{"formula": "monoclinic C24H20O4", "sg": "P21/c, no. 14", "case": "at a pressure of 4 GPa", "xc": "HSE06+D3(BJ)", "calculated band-gap energy [eV]": 0.68}
{"formula": "tetragonal Al4CoNi3", "sg": "P4/mmm, no. 123", "xc": "HSE06 hybrid DFT", "calculated band-gap energy [eV]": 0.00}
{"formula": "tetragonal Co3Pd5", "sg": "P4/mmm, no. 123", "case": "biaxially strained by +3% in the (001) plane, cell otherwise fixed", "xc": "DFT-LDA", "calculated band-gap energy [eV]": 0.00}
{"formula": "NaBiTi2O6", "sg": "R3", "case": "-1.2% biaxial strain in the (0001) plane", "xc": "r2SCAN meta-GGA", "lattice parameter a [Å]": 5.399, "cell length c [Å]": 13.73, "density [g/cm³]": 6.089, "avg. NN distance r_NN [Å]": 1.965, "minimum first-shell distance around Bi [Å]": 2.320, "maximum first-shell Bi–neighbour separation r_max [Å]": 2.415, "experiment": "unstrained Na0.5Bi0.5TiO3 (alloy, rhombohedral perovskite, R3c): density = 6.01 g/cm³ (ceramic, X-ray density, powder XRD Rietveld)"}